Calculated properties

According to rev-vdW-DF2, In4AlGaTe2Se4 (Cm, no. 8) (remark: doubtful: the gap is so narrow that the bands may be inverted) has a conduction-band effective mass of 0.07 m₀.
At the PBEsol+D3 level, cesium calcium iodide (R-3c, no. 167) shows a conduction-band effective mass of 0.64 m₀.
At the r2SCAN level, Ni2Ge3O8 (C2/m) shows a conduction-band effective mass of 1.14 m₀.
According to r²SCAN+D3(BJ)-ATM, the silver cadmium aluminum selenide AgCd2AlSe4 (I-42m, no. 121) has a conduction-band effective mass of 0.13 m₀.
According to r²SCAN+D4, bismuth(III) telluride (R3m, no. 160) has a conduction-band effective mass of 0.12 m₀. Experimentally, Bi2Te3 (tetradymite, R-3m) has an electron mass of 0.58 m_e (density-of-states).
At the r2SCAN level, a nanosheet of calcium mercury iodide Ca2HgI4 (R-3m, no. 166) (2-layer stack) (remark: doubtful: the result may have an error that comes from the set-up or the analysis) shows a conduction-band effective mass of 0.62 m₀.
At the HSE06 level, a nanosheet of PbGe2Br6 (C2/m, no. 12) (1-layer-thick film) shows a conduction-band effective mass of 0.30 m₀.
According to r2SCAN, the francium silver antimonide Fr3Ag3Sb2 (R-3m, no. 166) (remark: doubtful) has a conduction-band effective mass of 0.31 m₀.
At the PBEsol level, the lithium barium copper phosphide LiBa2CuP2 (P-6m2, no. 187) (remark: doubtful: the gap is so narrow that the bands may be inverted) shows a conduction-band effective mass of 0.46 m₀.
According to AK13, In2AlGa2As4Bi (C222_1, no. 20) has a conduction-band effective mass of 0.04 m₀.
At the r2SCAN level, antimony oxysulfide (Cmc2_1, no. 36) shows a conduction-band effective mass of 0.26 m₀.
At the r²SCAN+D3(BJ) level, a nanosheet of Sn5S8Se2 (C2/m, no. 12) (1-layer-thick film) (remark: doubtful) shows a conduction-band effective mass of 0.42 m₀.
According to PBEsol, the lutetium scandium vanadium oxide LuScV2O8 (I-4, no. 82) (remark: doubtful) has a conduction-band effective mass of 2.66 m₀.
According to rMS-RPBEl, Al2CS (I-42d, no. 122) has a conduction-band effective mass of 0.32 m₀.
According to r²SCAN+D3(BJ), Ga2SeS (R3m, no. 160) has a conduction-band effective mass of 0.40 m₀.
According to rVV10, a nanosheet of MgPSe3 (R-3, no. 148) (3-layer stack) (remark: doubtful: two programs disagree under rVV10) has a conduction-band effective mass of 0.42 m₀.
According to BLYP, the rubidium sodium phosphide Rb2NaP (P6_3/mmc, no. 194) (remark: doubtful: the gap is so narrow that the bands may be inverted) has a conduction-band effective mass of 0.10 m₀.
According to TM, PbGe3O8 (P2) (remark: doubtful: the cell isn't fully relaxed) has a conduction-band effective mass of 0.15 m₀.
At the PBEsol level, the magnesium zinc cadmium selenide Mg3Zn5CdSe9 (P31m, no. 157) shows a conduction-band effective mass of 0.11 m₀.
According to HISS, Ca2SiGeO6 (Fm-3m, no. 225) has a conduction-band effective mass of 0.34 m₀.
At the rVV10 level, ZrTeS4 (C2/m) shows a conduction-band effective mass of 0.21 m₀.
According to HSE12, the indium gallium aluminum nitride InGa2Al2N5 (I4mm, no. 107) has a conduction-band effective mass of 0.53 m₀.
At the rev-vdW-DF2 level, HfZr2S3Se3 (Cm, no. 8) (remark: doubtful) shows a conduction-band effective mass of 0.54 m₀.
According to PBEsol, the cesium mercury gallium selenide CsHg2GaSe4 (I222, no. 23) has a conduction-band effective mass of 0.24 m₀.
At the GAM level, Sr2ZnPAs (Cmc2_1, no. 36) (remark: doubtful) shows a conduction-band effective mass of 0.33 m₀.
According to rVV10, a nanosheet of hafnium platinum sulfide HfPt3S8 (C2/m, no. 12) (1-layer-thick film) has a conduction-band effective mass of 0.33 m₀.
At the PBEsol level, ZnCd3Ge4N8 (P1, no. 1) shows a conduction-band effective mass of 0.14 m₀.
According to PBEsol, Cs2Rb2TeSe (Imma, no. 74) has a conduction-band effective mass of 0.31 m₀.
At the HISS+SOC level, the lead tin mercury sulfide Pb2Sn2HgS5 (Cm, no. 8) shows a conduction-band effective mass of 0.33 m₀.
According to optB86b-vdW, the potassium sodium oxide KNa7O4 (P3m1, no. 156) has a conduction-band effective mass of 0.28 m₀.
At the HSE06 level, kesterite-type copper zinc silicon sulfide shows a conduction-band effective mass of 0.25 m₀.
At the PBEsol level, the magnesium lead selenide Mg3Pb4Se7 (C2/m, no. 12) shows a conduction-band effective mass of 0.21 m₀.